{"formula": "NaV2Br6", "sg": "C2/m, #12", "xc": "r2SCAN+U+rVV10", "electric field gradient Vzz at Na [×10²¹ V/m²]": -0.19, "ηQ(Na)": 0.03, "Na NQCC (absolute value) [MHz]": 0.472, "highest pure quadrupole resonance frequency of sodium [MHz]": 0.236, "electric field gradient Vzz at V [×10²¹ V/m²]": 3.22, "ηQ(V)": 0.82}
{"formula": "Sc5Ge3C", "sg": "P6_3/mcm, #193", "xc": "r2SCAN meta-GGA", "net magnetization [T]": 0.018, "Fermi-level spin polarization [%]": 4}